First-principles data

ωB97M-V//ωB97X-D3(BJ) run on gaseous VO(NH2)⁻, anion of: amidooxovanadium finished: lowest-energy spin multiplicity = 4